{"formula": "Sc2AlN3", "sg": "I4/mmm, no. 139", "case": "+3% [110] uniaxial strain", "xc": "GW (G₀W₀@PBEsol)", "computed band gap [eV]": 1.39}
{"formula": "tetragonal tantalum metal", "sg": "P42/mnm, no. 136", "case": "-0.5% (001) biaxial strain", "xc": "EAM (force field)", "energy relative to the unstrained cell [meV/atom]": 0.946, "mean in-plane stress, positive in tension [GPa]": -1.683}
{"formula": "PbHfN2", "sg": "P3m1, no. 156", "case": "constrained to the PbTiN2 lattice", "xc": "PBE+D3(BJ)", "computed smallest direct gap [eV]": 0.740}
{"formula": "aluminum antimonide", "sg": "Pmmn, no. 59", "xc": "PBEsol", "density of states within about 0.2 eV of the Fermi level [states/eV per atom]": 0.479, "mean Fermi velocity [10⁵ m/s]": 7.323}
{"formula": "AuCuSn2", "sg": "P-31m, no. 162", "xc": "PET-OMat-S (machine-learned potential)", "remark": "without LO-TO splitting", "top optical phonon [cm-1]": 204}
{"formula": "PtNi7", "sg": "C2/m, no. 12", "xc": "PET-OMat-S (machine-learned potential)", "energy of formation [eV/atom]": -0.03}
{"formula": "Ge3N4", "sg": "P31c", "case": "-1.6% biaxial strain in the (0001) plane", "xc": "PET-OMAD-S (machine-learned potential)", "energy relative to the unstrained cell [meV/atom]": 6.913, "mean in-plane stress, positive in tension [GPa]": -5.560}
{"formula": "Cs2Au2Zr2PN3", "sg": "Fmm2, no. 42", "xc": "PBEsol", "mean electron mass [m_e]": 0.29}
{"formula": "WVO3F2", "sg": "Cmcm, no. 63", "xc": "PBE+U", "volume [Å³/atom]": 13.8}
{"formula": "Pd2InAs", "sg": "Pmn21, no. 31", "xc": "LDA", "energy of formation [eV/atom]": -0.47}
{"formula": "GeSi6", "sg": "R3m", "case": "+1% biaxial strain in the (0001) plane", "xc": "PBEsol", "hole mass (harmonic mean over directions) [m_e]": 0.211, "energy relative to the unstrained cell [meV/atom]": 2.791, "mean in-plane stress, positive in tension [GPa]": 2.116}
{"formula": "InAl3P2As2", "sg": "Pmm2, no. 25", "case": "-1.6% [100] uniaxial strain", "xc": "MACE-MPA-0 (machine-learned potential)", "energy relative to the unstrained cell [meV/atom]": 1.925, "uniaxial stress, positive in tension [GPa]": -1.656}